Simulation summary

According to DFT (PBEsol), alpha-BLi3O3 (remark: of the electrons alone, at long wavelengths) has a refractive index of 1.64 and a birefringence Δn of 0.0765.
At the OFR2 level, N4Th3 (R-3m) shows a computed direct band gap of 1.94 eV.